PET-OMAD-S (machine-learned potential) run on rhombohedral ordered Ge1.5Si1.5N4 (R-3m, No. 166), In replacing Si (In_Si), sublattice concentration 1/6 finished: energy of substitution = 6.2 eV
r²SCAN run on Hf3TiC4 (Cmmm), Mn substituting for Ti, 1 in 4 (remark: doubtful: it includes the strain energy of another functional's geometry) finished: energy of substitution = 3.0 eV
PET-OMAD-S (machine-learned potential) run on rhombohedral InGaAsSb (R3m, No. 160), Si replacing Ga (Si_Ga), sublattice concentration 1/7 finished: energy of substitution = 1.0 eV
PBE run on tetragonal PbSiC2 (P-4m2, No. 115), In replacing Si (In_Si), sublattice concentration 1/8 finished: energy of substitution = 2.2 eV
LDA run on trigonal SiC (P3m1, No. 156), Sb replacing Si (Sb_Si) (site 2 of 5), sublattice concentration 1/20 (remark: doubtful: it includes the strain energy of another functional's geometry) finished: energy of substitution = 5.0 eV
PBE run on rhombohedral lithium iridium rhenium oxide Li2IrReO6 (R3, No. 146), Nb replacing Re (Nb_Re), sublattice concentration 1/4 (remark: doubtful: it includes the strain energy of another functional's geometry) finished: energy of substitution = -2.6 eV
optB88-vdW run on hexagonal potassium molybdenum selenide KMo3Se3 (P63/m, No. 176), S replacing Se (S_Se), sublattice concentration 1/12 (remark: doubtful: it includes the strain energy of another functional's geometry) finished: energy of substitution = -0.5 eV
vdW-DF run on hexagonal sodium platinum selenide NaPt2Se3 (P63mc, No. 186), Sb replacing Se (Sb_Se) (site 2 of 2), sublattice concentration 1/12 (remark: doubtful: it includes the strain energy of another functional's geometry) finished: energy of substitution = 1.1 eV
PBEsol run on rhombohedral ordered Mg0.5Cd0.5Te (R3m, No. 160), Sb replacing Mg (Sb_Mg), -2% (0001) biaxial strain ({111} of the parent cubic lattice), 1 out of 7 replaced (remark: doubtful) finished: energy of substitution = 3.3 eV
revPBE run on orthorhombic ordered Al0.5Ga0.5H3 (Imma, No. 74), Sn replacing Al (Sn_Al), sublattice concentration 1/4 (remark: doubtful: it includes the strain energy of another functional's geometry) finished: energy of substitution = 2.3 eV
r²SCAN run on Ti5Ga4 (P63/mcm), In substituting for Ga (9-fold site), 1 in 16 finished: energy of substitution = 0.5 eV
r²SCAN run on anhydrite (CaSO4) (Cmcm, No. 63), Y replacing Ca (Y_Ca), sublattice concentration 1/8 finished: energy of substitution = 2.4 eV
PET-OMat-S (machine-learned potential) run on rhombohedral ordered Al1.5Ga0.5O3 (R3, No. 146), Sn replacing Al (Sn_Al) (site 2 of 3), sublattice concentration 1/12 finished: energy of substitution = 5.7 eV
PET-OMat-S (machine-learned potential) run on rhombohedral Fe-Pd compound FePd (R-3m, No. 166), Cr replacing Fe (Cr_Fe), sublattice concentration 1/16 finished: energy of substitution = 0.3 eV
PBE run on MnB2VO6 (R-3), Sb substituting for V, 1 in 4 (remark: doubtful) finished: energy of substitution = 3.6 eV
PBEsol run on Ruddlesden–Popper Sr3Ti2O7 (I4/mmm), Y substituting for Sr (12-fold site), 1 in 6 (remark: doubtful: it includes the strain energy of another functional's geometry) finished: energy of substitution = 0.2 eV
PBEsol run on monoclinic ordered Ga0.8Al0.2Sb (Cm, No. 8), Ge replacing Sb (Ge_Sb) (site 3 of 5), sublattice concentration 1/15 (remark: doubtful) finished: energy of substitution = 0.3 eV
SevenNet-l3i5+D3(BJ) (machine-learned potential) run on orthorhombic ZrGe3O8 (Immm, No. 71), Hf replacing Ge (Hf_Ge) (site 2 of 2), sublattice concentration 1/6 finished: energy of substitution = -5.4 eV
LDA run on monoclinic Sn3SiGe2C6 (Cm, No. 8), B replacing Ge (B_Ge), sublattice concentration 1/6 (remark: doubtful: it includes the strain energy of another functional's geometry) finished: energy of substitution = 1.6 eV
PBEsol run on chalcopyrite LiGaTe2 (I-42d), Ge substituting for Ga, 1 in 10 finished: energy of substitution = 1.4 eV
PBE run on ZrSnSSe3 (Cm), Nb substituting for Zr (site 2 of 2), 1 in 6 (remark: doubtful: it includes the strain energy of another functional's geometry) finished: energy of substitution = 2.0 eV
PBE run on orthorhombic W-Pt compound WPt2 (Immm, No. 71), Nb replacing W (Nb_W), sublattice concentration 1/9 (remark: doubtful: it includes the strain energy of another functional's geometry) finished: energy of substitution = -1.1 eV
PBE run on triclinic InAlPSb (P1, No. 1), Fe replacing Al (Fe_Al) (site 3 of 3), sublattice concentration 1/6 (remark: doubtful) finished: energy of substitution = 1.7 eV
PBE run on tetragonal Ta-Al compound Ta3Al5 (P4/mmm, No. 123), Ge replacing Al (Ge_Al) (next to 6 Al and 6 Ta), sublattice concentration 1/20 finished: energy of substitution = 0.7 eV
MACE-MPA-0 (machine-learned potential) run on C15 Laves phase BaPd2, Li replacing Pd (Li_Pd), sublattice concentration 1/16 finished: energy of substitution = 0.5 eV
PBE+D3(BJ) run on β-Si3N4 (P63/m, No. 176), C replacing N (C_N) (site 2 of 2), sublattice concentration 1/16 (remark: doubtful: it includes the strain energy of another functional's geometry) finished: energy of substitution = 3.4 eV
PET-MAD-S 1.6+D3(BJ) (machine-learned potential) run on rhombohedral TlGaSeTe (R3m, No. 160), Bi replacing Te (Bi_Te), sublattice concentration 1/7 finished: energy of substitution = 0.9 eV
r²SCAN run on C54 TiSi2, Sn replacing Si (Sn_Si), (001)-oriented, in-plane biaxial strain of +2.4%, 1 of 24 sites doped (remark: doubtful: it includes the strain energy of another functional's geometry) finished: energy of substitution = 1.0 eV
vdW-DF run on LiAg2Ga (Fm-3m), Hg substituting for Ga, 1 in 8 (remark: doubtful: it includes the strain energy of another functional's geometry) finished: energy of substitution = 0.0 eV
SevenNet-l3i5 (machine-learned potential) run on ZrNi4Zn (F-43m), Sc substituting for Zr, 1 in 4 finished: energy of substitution = -0.2 eV
WC run on rock-salt PbSe (Fm-3m), Cl substituting for Se, 1 in 16 (remark: doubtful: it includes the strain energy of another functional's geometry) finished: energy of substitution = -0.3 eV
PET-OMat-S (machine-learned potential) run on monoclinic lead tin selenide Pb5SnSe6 (P2/m, No. 10), Ag replacing Pb (Ag_Pb) (site 3 of 3), sublattice concentration 1/10 finished: energy of substitution = 1.2 eV